r2SCAN predicts that trigonal Al28Ti3O45 [P321] has an E_f of -3.25 eV/atom.

r2SCAN gives rhombohedral TiTa4VW4 [R-3m] a volume per atom of 16.5 A^3/atom.

r²SCAN+rVV10 gives P63/mmc Be(0001) on Pnma Mg2SiO4(100), fit 2 a d_min (film–substrate) of 1.65 Å and an interface dipole of 2.30 eV.

r²SCAN+rVV10 with HSE06 band edges predicts that monolayer PtTe2 on Cu(100) (remark: this method failed a lab check: a barrier's change between two contacts, against spectra) has an n-type SBH of 0.847 eV and a p-type SBH of -0.196 eV.

r²SCAN+rVV10 predicts that R-3m PdCoO2(0001) on P42/mnm SnO2(101) has a d_min (film–substrate) of 1.98 Å and an interface dipole of -1.97 eV.

r²SCAN+rVV10 gives tetragonal MoO2(100) on AgInTe2(110) a d_min (film–substrate) of 3.24 Å and an interface dipole of 1.05 eV.

r²SCAN+rVV10 gives Ru(0001) on MgPd(110), lattice match 4 an ideal work of separation (W_sep) of 3.24 J/m^2, a d_min (film–substrate) of 2.61 Å and a work function of Ru minus that of MgPd of 1.07 eV.

r²SCAN with HSE06 band edges gives Y on InP(001) (remark: this method failed a lab check: a barrier's change between two contacts on one III–V crystal; this method failed a lab check: a barrier's change between two nitrides or other such compounds on Si or Ge) an n-type SBH of -0.0648 eV and a p-type SBH of 1.40 eV.